Computed values

formula & space group & system & theory & remark & result \\
\hline
LaAgIn3 & I4mm & - & r²SCAN & - & calculated band gap 0.0 eV \\
ZrGa2Si & P4/mmm & - & MS-B86bl & - & volume 17 Å³/atom \\
CMoNNb & R3m, #160 & external pressure of 10 GPa & PBEsol & - & volume 10 Å³/atom \\
WC-type SeZr & - & - & LDA & - & volume 19 Å³/atom \\
PtS$_{3}$SeTi & P3m1, #156 & - & HSE06+D3(BJ) & - & density of states within about 0.2 eV of the Fermi level 0.374 states/eV per atom; spin polarisation near the Fermi level 65.01 %; largest spin moment on one atom 0.220 μB \\
AgCs$_{2}$F$_{6}$Pb & Fm$\bar{3}$m, #225 & - & HSE06 & - & volume 20 Å³/atom \\
GePdPt & F$\bar{4}$3m, #216 & - & r²SCAN & - & formation energy -0.4 eV/atom \\
ScAl2N3 & I-4m2 & +2% uniaxial strain along [001] & PBEsol on HSE06 bands + spin-orbit coupling & - & electron mobility at 300 K (mean over directions) 451.2 cm²/(V s); electron mobility at 300 K (along the stress) 416.1 cm²/(V s); electron mobility at 300 K (across the stress, on average) 468.8 cm²/(V s); hole mobility at 300 K (mean over directions) 43.31 cm²/(V s); hole mobility at 300 K (along the stress) 48.68 cm²/(V s); hole mobility at 300 K (across the stress, on average) 40.63 cm²/(V s) \\
BrFrI$_{2}$Na$_{2}$ & Cm, #8 & - & PBEsol & - & elastic Debye temperature 124.9 K \\
PdW$_{3}$ & Pm$\bar{3}$n, #223 & - & PET-OMat-S (machine-learned potential) & - & shear modulus (Hill average) 50.02 GPa; Young's modulus (Hill average) 141.0 GPa; elastic constant C11 498.7 GPa; elastic constant C12 139.8 GPa; elastic constant C44 12.90 GPa; Poisson's ratio (Hill average) 0.409 \\
AlIrNb$_{6}$ & Pm$\bar{3}$, #200 & - & HSE06 & - & lowest optical phonon at the zone centre (negative if imaginary) 124.2 cm⁻¹ \\
Mo$_{3}$TaTi$_{2}$ & Cmmm, #65 & ε_[100] = -1%, uniaxial & EAM (force field) & - & volume 16 Å³/atom \\
CdMn$_2$NAs & Cmcm, orthorhombic & - & WC & - & calculated band gap 0.0 eV \\
AsBa$_{2}$BiLi$_{2}$ & P$\bar{6}$m2, #187 & - & PBEsol & doubtful: two programs disagree under PBEsol & mean lattice thermal conductivity at 300 K 1.340 W/(m K); lattice thermal conductivity across the c axis at 300 K 1.474 W/(m K); mean lattice thermal conductivity at 300 K with a single isotope of each element 1.358 W/(m K) \\
CaAl2SiSn & P3m1 & - & N12 & - & calculated band gap 0.0 eV \\
3R-NbSe2 & R3m & -1.5% uniaxial strain along [11-20], other dimensions held & HSE12s & - & density of states within about 0.2 eV of the Fermi level 0.750 states/eV per atom; mean Fermi velocity 2.840 10⁵ m/s \\